Computed values

scandium manganese silicide ScMn2Si2 (space group I4/mmm) by DFT-HSE06 -> computed electronic band gap 0.00 eV
lanthanum gallium aluminum germanide La2GaAl2Ge (space group P-6m2), +1% biaxial (0001) strain at constant perpendicular cell length by rev-vdW-DF2 -> computed electronic band gap 0.00 eV
Mg3SeTe2 (space group I-4m2) by HSE06@PBE -> computed electronic band gap 2.97 eV
Al2Mg2Te4Se (space group P-3m1) by HSE06+D3 -> computed electronic band gap 1.58 eV
scandium aluminum nitride ScAlN2 (space group P4/mmm), under biaxial strain of -0.8% in the (001) plane by DFT-HSE06 -> computed electronic band gap 1.78 eV
Ga2In2AsP2Sb (space group P2), at a pressure of 0.5 GPa by DFT-r2SCAN -> computed electronic band gap 0.31 eV
Pb2SnSTe2 (space group P3m1), +1.6% biaxial strain in the (0001) plane, other dimensions held by DFT-HSE06 -> computed electronic band gap 0.90 eV
scheelite lutetium niobate (space group I41/a), under biaxial strain of +1% in the (001) plane by HSE12s -> computed electronic band gap 5.57 eV
tellurium dioxide (space group P42/mbc) by HSE06+D3(BJ) -> computed electronic band gap 4.77 eV; vs lab value: TeO2 (α, P41212): optical gap = 3.75 eV
scandium indium gallium nitride ScInGa2N4 (space group C2/m) by DFT-r2SCAN -> computed electronic band gap 1.97 eV
antimony(V) oxide (space group Fdd2), under biaxial strain of -1% in the (001) plane by CAM-B3LYP+SOC -> computed electronic band gap 5.80 eV; vs lab value: Sb2O5 (phase not stated): band gap = 3.0 eV (anodic passive film on the metal)
calcium iron silicide CaFe2Si2 (space group I4/mmm), uniaxial [100] strain of +2%, laterally clamped by DFT-HSE06 -> computed electronic band gap 0.00 eV
HfSnS2Se2 (space group Cm) by r²SCAN+D3(BJ) -> computed electronic band gap 0.00 eV
sodium hafnium oxide Na2Hf2O5 (space group C2/m), uniaxial [100] strain of +1.5%, laterally clamped by DFT-HSE06 -> computed electronic band gap 5.05 eV
Al3BN2P2 (space group P3m1) by vdW-DF-cx -> computed electronic band gap 0.00 eV
Hf2Nb2In (space group I4/mmm) by PBEsol+DMFT -> computed electronic band gap 0.00 eV